Compound; Symmetry; Case; Method; Remark; Result
bare amorphous InGaZnO4; -; reaction Ta(NMe2)5 → Ta(NMe2)4* + NMe2* (dissociative adsorption), 1.16 nm² slab cell; transition-state theory on HSE06-D3(BJ)//r2SCAN+rVV10; "r2SCAN+rVV10 missed its lab check on barriers; one patch of a glass that a learned potential made; other bonds change too"; "log10[k(100 °C)/s⁻¹], starting from the adsorbed state 2.9; log10[k(200 °C)/s⁻¹], starting from the adsorbed state 4.9; log10[k(300 °C)/s⁻¹], starting from the adsorbed state 6.2; log10[k(400 °C)/s⁻¹], starting from the adsorbed state 7.1"
loss of one Br atom from adsorbed SiHBr2 to the surface, forming SiHBr* and Br*, on Si-terminated WSi2(112) in the tetragonal phase; -; -; harmonic transition-state theory on rev-vdW-DF2; "this method missed its lab check on barriers; the surface itself rearranges; no saddle, as the path falls straight to the products"; log10 of the site-normalized backward rate constant in s⁻¹ at unit coverages, 300 °C 8.7
the reaction chain-C6* → 2 CCC* on Si-terminated PtSi(011) (axes b < a < c); -; chain-C6: a chain of bare carbon atoms; harmonic transition-state theory on optB88-vdW//rev-vdW-DF2; the same calculation in rev-vdW-DF2 missed its lab check on barriers; "log10(k_1/s⁻¹), forward step, T = 200 °C -8.3; log10(k_1/s⁻¹), forward step, T = 300 °C -4.8; log10(k_1/s⁻¹), forward step, T = 400 °C -2.4"
O_ads on free-standing monolayer penta-PdSe2; -; -; HSE06; "a hybrid suits the metal reservoir poorly; not checked against measurements"; E_form (neutral, from O2 gas) -0.06 eV
Al(N(CH3)2)I2 adspecies on the (111) surface of Al/Sc-terminated Al3Sc; -; -; rev-vdW-DF2; this method missed its lab check on binding energies; "G_ads (harmonic), 10 Pa, 200 °C -0.99 eV; G_ads (harmonic), 10 Pa, 300 °C -0.71 eV; G_ads (harmonic), 10 Pa, 400 °C -0.43 eV"
chlorine-covered germanium (001) 2×1 surface; -; neutral As atom on Ge's site, 1.28 nm² slab cell; rev-vdW-DF2//r2SCAN+rVV10; r2SCAN+rVV10 missed its lab check; "E_seg(9→1), top layer, negative = favourable 0.26 eV; E_seg(9→2), negative = favourable -0.27 eV; energy of the atom in the third layer between the dimer rows relative to the ninth layer -0.01 eV; E_seg(9→3), site below a dimer row, negative = favourable -0.21 eV; layer-9-to-layer-4 segregation energy, inter-row position, negative values favour segregation -0.10 eV; layer-9-to-layer-4 segregation energy, beneath-dimer-row position, negative values favour segregation -0.14 eV"
polar orthorhombic (Pca21) Hf0.5Zr0.5O2 with Al on 3.12% of the cation sites and Ta on 3.12% of the cation sites; -; fully relaxed, single Hf15Zr15AlTaO64 SQS; r2SCAN+rVV10; not checked against measurements; "a-axis length 5.248 Å; b-axis length 5.022 Å; c-axis lattice constant 5.051 Å"
L12 NbZn3; -; (111) single crystal, in-plane transport perpendicular to [10-1], fully diffuse surface scattering (p = 0); r2SCAN + a Boltzmann size-effect model; "not checked against measurements; its bulk resistivity comes from a calculation that missed its lab check"; "resistivity of a 5 nm wide square wire at 295 K 42.2 μΩ-cm; resistivity of a 10 nm wide square wire at 295 K 26.4 μΩ-cm; resistivity of a 20 nm wide square wire at 295 K 18.6 μΩ-cm"
polar orthorhombic (Pca21) ZrO2 with Y on 6.25% of the cation sites and Ta on 6.25% of the cation sites; -; stress-free, single Zr28Y2Ta2O64 special quasirandom structure, collective polarization reversal through the Pbcm intermediate with oxygen crossing the cation planes; PBEsol; not checked against measurements; "energy barrier for polarization reversal 131.6 meV per formula unit; energy of the switched state referenced to the as-built state, dopants staying on the same sites -0.3 meV per formula unit; P_sp (half the switching charge along c) 66.6 μC/cm²"
RuSi; Pm-3m; O migration by the interstitial mechanism; r2SCAN; "not checked against measurements; reaching this path from the most stable site may cost more"; "classical energy barrier to three-dimensional migration (no ZPE) 0.57 eV; zero-point-corrected energy barrier to three-dimensional migration 0.58 eV"
oxidative addition Rh(acac)(g) + Si2H6(g) → Rh(SiH3)2(acac)(g); -; acac: acetylacetonate; ωB97M-V//ωB97X-D3(BJ); "this method missed its lab check on activation energies; a ground state's spin is unsure; one step's saddle wasn't found in DFT"; ΔH_TS (298 K, singlet, step 2 of 2, vs. separated reactants) -216.6 kJ mol⁻¹
the gas-phase ligand exchange MoO2F2 + SiH3N(CH3)2 → MoO2(N(CH3)2)F + SiH3F; -; -; ωB97M-V//ωB97X-D3(BJ); not checked against measurements; "enthalpy change from reactants to products at 298 K -59.8 kJ mol⁻¹; reaction free energy ΔG at 100 °C and 1 bar -55.4 kJ mol⁻¹; reaction free energy ΔG at 200 °C and 1 bar -53.9 kJ mol⁻¹; reaction free energy ΔG at 300 °C and 1 bar -52.3 kJ mol⁻¹; reaction free energy ΔG at 400 °C and 1 bar -50.7 kJ mol⁻¹"
amorphous SiO2 film surface with an areal OH density of 4.1/nm²; -; "reaction O-H* + Hf(MeCp)2Me2 → O-Hf(MeCp)2Me* + CH4 (Hf(MeCp)2Me2 = dimethylbis(methylcyclopentadienyl)hafnium) at a full inhibitor layer of (dimethylamino)trimethylsilane (bound by SiMe3(NMe2) + H* → SiC3H9* + C2H7N; 2.8 per nm²), supercell area 1.45 nm², p_gas = 10 Pa"; transition-state theory on r2SCAN+rVV10; "not checked against measurements; from a constrained structure, not a true saddle; one patch of a glass that a learned potential made; the slab has a lower form; with estimated vibrations"; "activation energy for reaction out of the adsorbed state from the Arrhenius equation at 250 °C 2.29 eV; log10 of the forward prefactor in s⁻¹ at 250 °C, with the adsorbed state as the initial state 12.2; log10[k(250 °C)/s⁻¹] for the adsorbed precursor state reacting -9.9; decadic logarithm of the reaction probability per incident molecule at 250 °C -23.3"
AlN; -; Mn substitutional on Al, most favourable atomic arrangement for each defect charge; HSE06; not checked against measurements; "variation in defect formation energy with Fermi level at the top of the valence band, charge state +1, isotropic volume change of -1.5% 15 meV; variation in defect formation energy with Fermi level at the top of the valence band, charge state +1, isotropic volume change of +1.5% -15 meV; change in defect formation energy at -2% biaxial strain in the (001) plane for charge state +1, with the Fermi level at the VBM -60 meV; change in defect formation energy at +2% biaxial strain in the (001) plane for charge state +1, with the Fermi level at the VBM 48 meV; change in defect formation energy at -1% strain under uniaxial stress along [100] for charge state +1, most favorable orientation, Fermi level at the VBM -52 meV; change in defect formation energy at +1% strain under uniaxial stress along [100] for charge state +1, most favorable orientation, Fermi level at the VBM -28 meV"
pair of neutral Ta and Au atoms in vacuum; -; lowest-energy state found, with respect to the isolated atoms; scalar-relativistic ωB97M-V; not checked against measurements; "two-body interaction energy at 0.45 Å separation 7606.0 eV; two-body interaction energy at 0.5 Å separation 5343.9 eV; two-body interaction energy at 0.6 Å separation 2708.2 eV; two-body interaction energy at 0.7 Å separation 1486.0 eV; two-body interaction energy at 0.8 Å separation 851.6 eV; two-body interaction energy at 0.9 Å separation 503.3 eV"
gas-phase electron-impact dissociative ionization CrF + e⁻ → Cr⁺ + F + 2e⁻; -; -; CCSD(T)//ωB97X-D3(BJ); not checked against measurements; thermochemical threshold at 0 K 11.82 eV
beta-Ga2O3; -; defect pair of a Si substitutional on Ga and an Al substitutional on Ga, +1 charge state, on two gallium sites, the first with 6 oxygen neighbors at 1.94–2.07 Å, the second with 4 at 1.84–1.87 Å; r2SCAN; such values missed their lab check; O 1s BE shift vs. defect-free bulk in the initial-state approximation (single atom 3.5 Å from the defect centre, higher-valued of 2 environments at this distance) 0.45 eV
dissociative attachment process e + CClI2 → I + CClI⁻ in the gas phase; -; -; ωB97M-V//ωB97X-D3(BJ); not checked against measurements; thermochemical threshold at 0 K -0.21 eV
GaP; -; defect pair of the P vacancy and the Ga vacancy, charge +2, spin 1, about Cs symmetry, nucleus: P with 4 Ga at 2.36 to 2.37 Å, 7.63 Å from the atom with the most spin, mean of 2 alike; HSE06; the isotropic part lacks core polarization; "smallest-magnitude principal value of the ³¹P hyperfine tensor 7.30 MHz; intermediate-magnitude principal value of the ³¹P hyperfine tensor 7.65 MHz; largest-magnitude principal value of the ³¹P hyperfine tensor 27.1 MHz"
In-doped monoclinic HfO2 (P21/c) with In on 6.25% of cation sites and charge-compensating vacancies on 1.56% of O sites; -; film constrained in plane to the (111) net of the polar phase, biaxially strained by +2%, own lowest-energy orientation, alloy modeled by one Hf30In2O63 SQS; PBEsol; not checked against measurements; computed E_g (counting any defect levels) 3.27 eV
P diffusing outward at the Rh(110) surface; -; 1.6 P atoms/nm², from its most stable site 2.15 to 4.3 Å deep to that on the surface; rev-vdW-DF2; "not checked against measurements; metastable, as a structure with a displaced host atom lies lower; only for the fall into a nearer minimum, so the whole way out may be far slower; the saddle leads to a state with a displaced host atom"; prefactor of the rate constant at 300 °C 9.1e+12 s⁻¹
GaN; -; N interstitial, spin magnetic moments of 1 and 0 μB in charge states 0 and -1, respectively; HISS; such values missed their lab check; "reorganization energy in charge state 0, from the optimized geometry of charge state -1 0.79 eV; Huang–Rhys factor for lattice relaxation after the charge-state change -1 → 0, evaluated in charge state 0 15; effective phonon energy ħΩ in charge state 0, along the 0/-1 configuration coordinate 47 meV; reorganization energy in charge state -1, from the optimized geometry of charge state 0 0.77 eV; Huang–Rhys factor for lattice relaxation after the charge-state change 0 → -1, evaluated in charge state -1 15; effective phonon energy ħΩ in charge state -1, along the 0/-1 configuration coordinate 46 meV"
Ag; Fm-3m; isolated 0.44 nm thick (110) slab, 3-atomic-layer film with current flowing along [1-10] at 300 K; RPBE on rescaled r2SCAN geometries; not checked against measurements; "Sharvin conductance per width G_Sh/W at a Fermi-level offset of -0.2 eV 5.22 G₀/nm; Sharvin conductance per width G_Sh/W at a Fermi-level offset of -0.1 eV 5.27 G₀/nm; Sharvin conductance per width G_Sh/W at a Fermi-level offset of +0.1 eV 5.48 G₀/nm; Sharvin conductance per width G_Sh/W at a Fermi-level offset of +0.2 eV 5.33 G₀/nm"
gaseous MoOCl(NMe2); -; name: chloro(dimethylamido)oxomolybdenum; binary-encounter-Bethe (BEB) theory on Hartree-Fock orbitals with an ωB97M-V threshold; "not checked against measurements; Hartree-Fock's electronic state may differ from DFT's; a ground state's spin is unsure"; "total electron impact ionisation cross-section at 8 eV 0.00832 Å²; total electron impact ionisation cross-section at 10 eV 0.191 Å²; total electron impact ionisation cross-section at 12 eV 0.508 Å²; total electron impact ionisation cross-section at 15 eV 1.79 Å²; total electron impact ionisation cross-section at 20 eV 5.09 Å²; total electron impact ionisation cross-section at 30 eV 10.1 Å²"
Σ43 (556)[1-10] symmetric tilt grain boundary in bcc Mo; -; -; r2SCAN; this method missed its lab check; "GB energy 2.078 J/m2; areal excess volume 0.25 Å"
In-Ga-O in the amorphous phase (In:Ga at. ratio 3:1); -; "O atom (bonded to 2 In and 2 Ga; 2.90 Å from the defect) at an O vacancy holding one H (charge +1; as H on metal; the missing O was bonded to 2 In and 1 Ga; nearest metals Ga at 1.8 Å, In at 2.6 Å, In at 2.6 Å, Ga at 2.9 Å and In at 3.6 Å)"; r2SCAN; "such values missed their lab check; a learned potential made the glass"; "nuclear quadrupole coupling constant C_Q of ¹⁷O -3.07 MHz; quadrupolar asymmetry 0.14"
one added water molecule (whole or as two hydroxyls) in amorphous In-Zn oxide (In:Zn = 1:2); -; at a site beside a void where it rests at charge 0 as two hydroxyls, with O bonded to Zn at 1.99 Å, In at 2.18 Å, In at 2.36 Å, and O bonded to In at 2.20 Å, In at 2.21 Å, Zn at 2.46 Å; HSE06; "a learned potential made the glass; not checked against measurements, and a related check on crystals missed; one site in one model"; energy change on splitting the molecule into two hydroxyl groups -0.86 eV
Al; Fm-3m; randomly placed Si atoms on Al sites, 12.0 per 100 lattice sites, atoms at rest, averaged over directions; r2SCAN + Kubo-Greenwood on PBEsol geometries; not checked against measurements; "ρ_res 5.6 μΩ-cm; residual resistivity per unit defect concentration 0.47 μΩ cm per % of sites"
WI3* → WI2* + I* on W(110); -; -; optB88-vdW//rev-vdW-DF2; "this method puts whole depositions too far uphill; a bond is so stretched that an adsorbate may be little more than its pieces"; reaction energy with each species adsorbed separately -0.33 eV
ordered Hf0.5Zr0.5O2; Pc; defect pair of H at an interstitial site and the Zr vacancy, polar orthorhombic phase, Hf and Zr in alternate (001) planes, charge -3, C1 symmetry, local vibrational mode: the 2nd highest of 2, a bend or wag of H across its bond to O; r2SCAN; -; "wave number within the harmonic approximation 853 cm^-1; harmonic vibrational frequency with ¹⁸O substituted for ¹⁶O at an O site 0.97 Å from the defect H atom 848 cm^-1"
Cl substituting for Ti at the (131) twin boundary in C54 TiSi2; -; 2.74 solute atoms per nm², with a the shortest axis and c the longest; r2SCAN + Landauer transport; "this method missed its lab check on pure metals' clean boundaries; the solute changed the boundary's structure; may not be converged"; "solute-induced increase in specific grain boundary resistance 0.24 fΩ m²; RA 2.18 fΩ m²; mean electron reflectivity 57.7 %; ballistic Landauer conductance per unit area 0.2641 ×10¹⁵ S/m²"
4H-SiC; -; Au at an interstitial site; r2SCAN; the guest may have taken a host atom's site; QTAIM charge of the Au atom with the defect in the +2 charge state -0.06 e